Simulation summary

With r2SCAN+SOC, we obtain for a (100) slab of RhNb₂ in I4/mcm (6.2 Å thick layer) a surface energy σ of 2.52 J/m².
With LDA, we obtain for ZnCd₃Mg₂Se₆ in Cm a calculated widest DOS gap near the Fermi level EF of 0.942 eV and a calculated energy gap between occupied and unoccupied states of 0.942 eV.
With PBEsol, we obtain for AlGa₂AsP₂ in C222₁ a theoretical density of 3.995 g/cc, an average distance from each atom to its closest neighbor of 2.376 Å, a lattice constant a of 5.520 Å, a b lattice parameter of 16.55 Å, a lattice parameter c of 5.519 Å and an average distance from P to its 4 nearest neighbors of 2.367 Å.
Calculations on Mo₃CrNb₂ in R3̄m with PBEsol yield an average volume per atom of 15.9 Å³/atom.